compound & case & functional & remark & result \\
\hline
a-In-Ga-O (cation ratio In:Ga = 1:1) & In atom (bonded to 6 O at 2.07 to 2.27 Å), quenched, defect-free, sample ID 2 & HSE06 on r2SCAN geometries & such values missed their lab check, which had only other elements; a learned potential made the glass & C_Q (e²qQ/h) of ¹¹⁵In -206 MHz \\
low-density non-crystalline InGaZnO4 (mass density 5.53 g/cm³) & In atom (bonded to 6 O; 2.62 Å from the defect) at interstitial H (charge +1; as a hydroxyl; nearest metals In at 2.6 Å, Ga at 2.6 Å, In at 3.0 Å, Ga at 3.0 Å and Zn at 3.5 Å) & r²SCAN & such values missed their lab check, which had only other elements; a learned potential made the glass; includes a lasting rearrangement of the glass & C_Q (e²qQ/h) of ¹¹⁵In 188 MHz; electric field gradient asymmetry parameter 0.54 \\
a-InGaZnO (In:Ga:Zn = 2:2:1) & In atom (bonded to 6 O at 2.11 to 2.29 Å), quenched, defect-free, sample ID 7 & HSE06 on r2SCAN geometries & such values missed their lab check, which had only other elements; a learned potential made the glass & C_Q (e²qQ/h) of ¹¹⁵In -195 MHz \\
a-InGaZnO (In:Ga:Zn = 4:1:1) & In atom (neighbours O at 2.08, 2.08, 2.10, 2.12 and 2.19 Å; nearest metal Ga at 3.01 Å; 2.25 Å from the defect) at an O vacancy (charge +2; the missing O was bonded to 3 In and 1 Zn; nearest metals In at 2.3 Å, In at 2.4 Å, In at 2.4 Å, Zn at 2.7 Å and Ga at 3.6 Å) & HSE06 on r2SCAN geometries & such values missed their lab check, which had only other elements; a learned potential made the glass; includes a lasting rearrangement of the glass & C_Q (e²qQ/h) of ¹¹⁵In 243 MHz; electric field gradient asymmetry parameter 0.53 \\
amorphous In-Ga-Zn oxide (In:Ga:Zn = 5:1:3) & In atom (bonded to 5 O; 3.74 Å from the defect) at interstitial H (charge -1; as a hydroxyl; nearest metals Zn at 2.7 Å, In at 2.8 Å, In at 2.8 Å, In at 2.8 Å and Zn at 2.9 Å) & LAK on r2SCAN geometries & such values missed their lab check, which had only other elements; a learned potential made the glass; it may ionize in a larger cell; metals trap two of the electrons, and in HSE06 such forms are almost never as stable as charge +1; includes a lasting rearrangement of the glass & C_Q (e²qQ/h) of ¹¹⁵In 297 MHz \\
a-In-Ga-O (cation ratio In:Ga = 3:1) & In atom (bonded to 6 O at 2.09 to 2.39 Å) (the lower in coupling of 2 such), quenched, defect-free, sample ID 2 & LAK on r2SCAN geometries & such values missed their lab check, which had only other elements; a learned potential made the glass & C_Q (e²qQ/h) of ¹¹⁵In -220 MHz \\
a-InGaZnO (In:Ga:Zn = 5:1:6) & In atom (bonded to 4 O; to 5 O without the defect; 2.28 Å from the defect) at an O vacancy (charge 0; the missing O was bonded to 2 In and 2 Zn; nearest metals In at 1.6 Å, Zn at 1.8 Å, Zn at 2.1 Å, In at 2.3 Å and Ga at 3.7 Å) & LAK on r2SCAN geometries & such values missed their lab check, which had only other elements; a learned potential made the glass & C_Q (e²qQ/h) of ¹¹⁵In 217 MHz \\
amorphous In2O3 & In atom (bonded to 6 O; 3.21 Å from the defect) at interstitial H (charge +1; as a hydroxyl; nearest metals In at 2.5 Å, In at 2.5 Å, In at 2.7 Å, In at 2.8 Å and In at 2.9 Å) & HSE06 on r2SCAN geometries & such values missed their lab check, which had only other elements; a learned potential made the glass; the sign means little, as η is near 1 & C_Q (e²qQ/h) of ¹¹⁵In -124 MHz \\